Ra2MgF6 (space group I4/mmm, tetragonal) | PET-MAD-S 1.6 (machine-learned potential) | B0 58 GPa
HfMo4Se9Te (space group P3m1) | rVV10 | B0 43 GPa
InGa3SbAs3 (space group Pm, monoclinic) | PET-OMat-S (machine-learned potential) | B0 49 GPa
AgCuAl2O4 (space group P-6m2, hexagonal) | LDA+U | B0 188 GPa